r2SCAN gives Sc3Cu2Zn (space group P4/mmm) (+1% uniaxial strain along [110], other dimensions held) a mean nearest-neighbour distance of 2.810 Å, a shortest Cu–neighbor distance in the first coordination shell of 2.789 Å and a maximum distance from Cu to its first-shell neighbors of 2.846 Å.
r2SCAN predicts that Ca₂SnS₃ (space group C2/c, monoclinic) (same cell size and shape as Sr₂SnS₃) has a mean nearest-neighbour distance of 2.815 Å and a ⟨d_NN⟩ (Ca site, 6-fold coordination) of 2.985 Å.
r2SCAN predicts that Zn₂Si₂PAs₃ (space group C2, monoclinic) (+3% equibiaxial strain in (001), other strain components zero) has a mean nearest-neighbour distance of 2.372 Å, a shortest P–neighbor distance in the first coordination shell of 2.320 Å and a maximum distance from P to its first-shell neighbors of 2.416 Å.
r2SCAN predicts that Ag2ZnSiS4 (space group Pc) (+3% biaxial strain in the (010) plane, other dimensions held) has a mean nearest-neighbour distance of 2.288 Å, a shortest Ag–neighbor distance in the first coordination shell of 2.573 Å and a maximum distance from Ag to its first-shell neighbors of 2.796 Å.
r2SCAN gives HfNb2Mo (space group P4/mmm) (+4.5% shear strain between [001] and [100]) a mean nearest-neighbour distance of 2.771 Å, a shortest Nb–neighbor distance in the first coordination shell of 2.704 Å and a maximum distance from Nb to its first-shell neighbors of 3.247 Å.
PBEsol gives La₂ScCu (space group P4mm, tetragonal) (same cell size and shape as La₂ScAg) a mean nearest-neighbour distance of 3.079 Å and a ⟨d_NN⟩ (Cu site, 4-fold coordination) of 2.801 Å.
r2SCAN gives Pt₂CoIn (space group P4/mmm, tetragonal) (same cell size and shape as Pt₂AuIn) a mean nearest-neighbour distance of 2.850 Å and a ⟨d_NN⟩ (Co site, 12-fold coordination) of 2.873 Å.
r2SCAN predicts that VWSi₂C₄ (space group P3m1, trigonal) (same cell size and shape as HfWSi₂C₄) has a mean nearest-neighbour distance of 1.968 Å and a ⟨d_NN⟩ (V site, 4-fold coordination) of 1.999 Å.
r2SCAN gives Zr₂CuB₂ (space group Cmmm, orthorhombic) (same cell size and shape as Ti₂CuB₂) a mean nearest-neighbour distance of 2.094 Å and a ⟨d_NN⟩ (Zr site, 6-fold coordination) of 2.386 Å.
r2SCAN predicts that La₃Y₃Li₃Mg₂Al (space group Imm2, orthorhombic) (same cell size and shape as La₃Y₃Zn₃Mg₂Al) has a mean nearest-neighbour distance of 3.200 Å and a ⟨d_NN⟩ (Li site, 14-fold coordination) of 3.465 Å.
r2SCAN predicts that Ba₂LuVO₆ (space group Fm3̄m, cubic) (same cell size and shape as Ba₂ScVO₆) has a mean nearest-neighbour distance of 2.096 Å and a ⟨d_NN⟩ (Lu site, 6-fold coordination) of 2.158 Å.
r2SCAN gives BaNbAuAs₂ (space group I4̄m2, tetragonal) (same cell size and shape as BaNbNiAs₂) a mean nearest-neighbour distance of 2.743 Å and a ⟨d_NN⟩ (Au site, 4-fold coordination) of 2.586 Å.